Computed values

When Mg2SiO4 [P-3m1] is calculated with DFT (r2SCAN), the nearest neighbours (Si–O) is 1.61 Å and the nearest neighbours (Mg–O) is 2.05 Å. We ran DFT (r2SCAN) on hexagonal YHf [P-6m2] and found that its nearest neighbours (Y–Hf) is 3.32 Å. When orthorhombic RbY(TeO3)2 [Pnma] is calculated with DFT (r2SCAN), the nearest neighbours (Te–O) is 1.86 Å, the nearest neighbours (Y–O) is 2.24 Å and the nearest neighbours (Rb–O) is 2.95 Å. When rhombohedral Mg2Ni3Al [R-3m] is calculated with DFT (r2SCAN), the nearest neighbours (Ni–Al) is 2.38 Å and the nearest neighbours (Mg–Ni) is 2.79 Å.